| Crystal | Space group | Case | experiment | Theory | Remark | Result |
|---|---|---|---|---|---|---|
| CdZn$_{2}$Se$_{3}$ | P3m1 | at 1.5 GPa | - | HSE06 | - | relative volume change -2.467 % |
| RbCl$_{2}$F | P4/mmm | -0.5% uniaxial strain along [100] | - | SCAN | - | strain energy per atom 0.135 meV/atom; tension-positive uniaxial stress -0.127 GPa |
| RbSnInBr$_{4}$Cl$_{2}$ | C2 | - | - | r²SCAN | - | average volume per atom 37.3 A^3/atom |
| Sr$_{2}$PdAuN | P4/mmm | - | - | HSE06 | doubtful | calculated energy band gap 0.23 eV |
| Sc$_{2}$BiSbSe$_{4}$Te$_{2}$ | Cm | - | - | rVV10 | - | formation energy per atom -0.91 eV atom⁻¹ |
| HfVSe$_{2}$Te$_{2}$ | P$\bar{6}$m2 | - | - | BEEF-vdW | - | formation energy per atom -0.56 eV atom⁻¹ |
| Be$_{2}$SnSiP$_{4}$ | I$\bar{4}$ | - | - | r²SCAN | - | formation energy per atom -0.36 eV atom⁻¹ |
| Mg$_{3}$Cd$_{3}$SeTe$_{5}$ | P3m1 | - | - | PBEsol+D3 | - | effective mass of electrons 0.13 m₀ |
| RuCuZn | P4/nmm | - | - | GGA-PBEsol | - | density of states within about 0.2 eV of the Fermi energy 0.472 states/eV per atom; G$_{VRH}$ 81.24 GPa; E$_{Hill}$ 211.5 GPa; elastic constant C$_{11}$ 324.1 GPa; elastic constant C$_{12}$ 100.9 GPa; elastic constant C$_{13}$ 152.9 GPa |
| RbCuTe | P$\bar{6}$m2 | - | - | PET-OMat-S (machine-learned potential) | without LO-TO splitting | highest Γ-point phonon frequency 155 cm-1 |
| SnSi4Ge2C | Cm | -3% biaxial strain in the (001) plane | - | GFN1-xTB (tight binding) | - | calculated energy band gap 0.00 eV |
| NaLaSn$_{2}$O$_{6}$ | R3 | - | - | GGA-PBEsol | without LO-TO splitting | highest Γ-point phonon frequency 726 cm-1 |
| CdTe | - | - | band gap 1.56 eV (zincblende, 300 K) | DD-RSH-CAM+SOC | - | calculated energy band gap 1.50 eV |
| La$_{2}$Ag$_{2}$O$_{5}$ | C2/m | -3% biaxial strain in the (100) plane | - | optB88-vdW | - | density of states within about 0.2 eV of the Fermi energy 0.290 states/eV per atom |
| CdHg$_{2}$Zn$_{2}$Se$_{5}$ | R3m | - | - | HISS+SOC | - | calculated E$_{g}$^dir 1.038 eV; reciprocal of the direction-averaged inverse hole effective mass 0.205 m₀ |
| BiTeSe | C2/m | - | - | r²SCAN | doubtful | reciprocal of the direction-averaged inverse hole effective mass 0.262 m₀ |